- aqueous [Ir(C2H4NO2)(H2O)4]²⁺, octahedral, singlet, ligand bound by 1 amine N and 1 carboxyl O; ligand, in any protonation state: glycinate: B3LYP-D4/C-PCM with no outer waters largest harmonic wavenumber 3775 cm⁻¹
- hydroxylated alpha-Al₂O₃(11̄02), 4.1 terminal OH nm⁻² and 4.1 bridging OH nm⁻², ordered monolayer of the aminosilane C14H16F17NSi (O-H* + R-SiMe2(NMe2) → O-SiMe2R* + HNMe2, R = 1H,1H,2H,2H-perfluorodecyl), 2.74 molecules per nm², 2 per cell: optB88-vdW on rev-vdW-DF2 geometries (remark: this kind of calculation missed its lab check; such changes were mostly too negative) coating-induced vacuum level shift without band bending 1.00 eV
- amorphous Ga-Zn oxide (Ga:Zn = 1:1), O atom (neighbours Ga at 1.83 Å (which has 4 O), Zn at 1.90 Å (3 O), Zn at 1.96 Å (4 O)), defect-free, quenched sample 5, 1 eV broadening, energy scale calibrated to ZnO's measured peak: r2SCAN with half a core hole (remark: not checked against measurements; a learned potential made the glass) cross section at the 1st of 2 maxima in the O K-edge NEXAFS spectrum 0.96 Mb, peak absorption cross section at the oxygen K edge (2nd peak out of 2) 1.17 Mb
- α-quartz SiO₂ (P3₂21), Zr–vacancy defect pair (Zr_Si–V_O), net spin 1 μB at charge +1 and 0 μB at charge 0: r2SCAN (remark: one charge is never the lowest (negative U); this method missed its lab check) (1+/0) defect level above the top of the valence band 1.97 eV, (1+/0) defect level below the bottom of the conduction band 4.64 eV